At the r²SCAN level, Zr3Co2AuAl3 in P-62m shows a heat of formation of -0.6 eV/atom.
According to r²SCAN, Mo6VTi in P4/mmm has a heat of formation of -0.1 eV/atom.
At the r²SCAN level, Na3EuTi2Nb2O12 in P1 shows a heat of formation of -2.9 eV/atom.
At the r²SCAN+rVV10 level, MnPSe3 in C2/m shows a heat of formation of -0.5 eV/atom.